Computed values

gaseous YF, name: yttrium monofluoride; binary-encounter-Bethe (BEB) theory on G0W0 levels//ωB97X-D3(BJ) (remark: not checked against measurements); 50 eV total electron ionisation (EI) cross-section: 7.12 Å²; 70 eV total electron ionisation (EI) cross-section: 7.02 Å²; 100 eV total electron ionisation (EI) cross-section: 6.57 Å²; 200 eV total electron ionisation (EI) cross-section: 5.10 Å²; 500 eV total electron ionisation (EI) cross-section: 3.01 Å²; 1000 eV total electron ionisation (EI) cross-section: 1.84 Å²
IrAl [Pm3̄m, cubic], tungsten diffusion by exchange with a vacancy, on Ir's site, paired with a vacancy of Ir; r²SCAN (remark: not checked against measurements; the ideal crystal is unstable in this method; may not be converged with the cell's size; a structure wasn't relaxed in its final electronic state); Eb(solute–vacancy), with Eb > 0 for attraction: -0.37 eV
monolayer H-terminated Ge(110) (one H per top Ge atom) after uptake of a further 4.4 H atoms per nm², removal of one surface atom as GeH4(g), 1.36 nm² cell; HSE06//r2SCAN+rVV10 (remark: not checked against measurements; a rebuilt layer, which a real surface needn't reach; an upper bound); lowest removal energy found among the sites, with any ligands supplied by the surface: 0.54 eV
hydroxylated monoclinic HfO2(001), with 7.6 bridging OH per nm², reaction O-H* + O-SiH(NMe2)2* → (O)2SiH(NMe2)* + HNMe2 (later ligand exchange; following O-H* + SiH(NMe2)3 → O-SiH(NMe2)2* + HNMe2; the grafted Si is bonded to one O of the surface), 1.06 nm² cell; r2SCAN+rVV10; new Si-O bond length in the product: 1.64 Å
SiH₃N(CH₃)₂(ads) → SiH₂N(CH₃)₂(ads) + H(ads) on Si-terminated IrSi(011), axes b < a < c, at an Cl precoverage of 7.6 nm⁻², 1.57 nm² cell; rev-vdW-DF2 (remark: the layer rearranges into a higher form than its reference, and a lower one may exist); silicon-hydrogen distance in the activated complex (bond being broken): 1.61 Å; ν‡ (magnitude of the imaginary frequency, fixed slab): 51 1/cm; total net Bader charge of the adsorbed species in the TS geometry: 0.05 e; ZPE correction to the forward barrier: 0.06 eV
amorphous Ga-Zn oxide (Ga:Zn = 1:2), Zn atom (bonded to 3 O; to 4 O without the defect; 2.41 Å from the defect) at an O vacancy (charge +2; the missing O was bonded to 1 Ga and 2 Zn; nearest metals Zn at 2.4 Å, Ga at 2.4 Å, Zn at 3.0 Å, Zn at 3.2 Å and Zn at 3.5 Å); LAK on r2SCAN geometries (remark: such values missed their lab check; a learned potential made the glass); ⁶⁷Zn C_Q: 58.3 MHz
wurtzite-phase Al₀.₈₆B₀.₁₄N (0001) layer between two grounded N-terminated VN (111) contacts, 8 cation planes thick, ordered alloy with zigzag chains of the rarer cation, rock-salt VN strained to fit the film, single domain, at the interface that the polarization points away from; r2SCAN+rVV10 (remark: not checked against measurements; an electrode reconstructed; an interface reacted); out-of-plane separation Δz between the film's outermost cations and the electrode's terminating plane: 3.08 Å; interface-plane rumpling on the electrode side: 0.53 Å; Bader charge per unit area of the electrode half nearer the interface: 2.76 e/nm²; ⟨q_Bader⟩ of the film's outermost N atoms: -2.10 e; maximum height of the film's N atoms above its outermost cation plane: 0.76 Å
hydroxylated (101) face of α-cristobalite SiO₂ with 4.9 OH nm⁻² present as single silanols, band of the symmetric Al-C stretch of CH3 bonded to Al (the lower in wavenumber of 2 such; one mode per cell) at the reacting site after the step O-SiMe3* + Al2Me6 → O-Al2Me5* + SiMe4 (earlier: SiMe3(NMe2) binds at O-H and loses NMe2 as HNMe2), 1.6 nm² cell; r2SCAN+rVV10 (remark: the product may have lower forms); mean bond length ⟨r⟩ of the stretching bonds: 1.959 Å; Cartesian IFC between the bonded atoms in the bond direction: 12.0 eV/Å²
a single W adatom on Ta(110) with Sb in a quarter of its top layer; r2SCAN+rVV10 (remark: not checked against measurements; the search for paths was incomplete; the adatom is metastable, as it's lower once it enters or rearranges the surface; it may sink or react before it hops; the adatom is partly embedded, or the surface buckles under it; the added element's arrangement is assumed); lowest-barrier direction's hop activation energy: 1.410 eV
cleavage of the In–P bond by aqueous OH⁻ in the In(OH)₂(H₂O)-PH₂ cluster model of InP, no further explicit waters, etchant at 1 mol/L, hydrolysis; ωB97M-V/C-PCM//B3LYP-D4 (remark: this method missed its lab check; in ωB97M-V/SMD it lies below a neighboring minimum, so is no barrier from that side; includes the metal's uptake of water; the metal may hold too few waters; with so few waters the separated reactants lie too high, so the etchant seems too reactive); Gibbs energy ΔG of transition state 2 (transfer of hydrogen) relative to the infinitely separated reactants at 25 °C: -16.7 kJ mol⁻¹
K substituted at the W position in non-crystalline Ru₄₆W₂₈N₂₆, mean over sites; r²SCAN (remark: a learned potential made the glass); Bader effective charge of K, positive for electron loss: 0.65 e; Bader region volume of the K atom: 13.8 Å³; magnetic moment on K: 0 μB; dNN of K: 2.45 Å
bare Ir(111) surface, ordered monolayer of the alcohol C8H18O (R-OH → RO* + ½ H2, R = octyl), 5.24 molecules per nm², 1 per cell; rev-vdW-DF2 (remark: this kind of calculation missed its lab check; such changes were mostly too negative); ΔΦ: -1.36 eV